Compound, System, Method, Remark, "Reorganisation energy λ for q = +1, starting at the q = 0 equilibrium geometry [eV]", "HR factor, q = +1, starting at the q = 0 geometry", Effective phonon frequency ħΩ for charge state +1 in the +1/0 configuration coordinate diagram [meV], "Reorganisation energy λ for q = 0, starting at the q = +1 equilibrium geometry [eV]", "HR factor, q = 0, starting at the q = +1 geometry", Effective phonon frequency ħΩ for charge state 0 in the +1/0 configuration coordinate diagram [meV]
wurtzite aluminum nitride, "tantalum at the aluminum position, overall spin moment 1 μB when the defect charge is +1, 2 μB when it is 0", HSE06 hybrid DFT, such values missed their lab check, 0.78, 18, 35, 0.76, 18, 34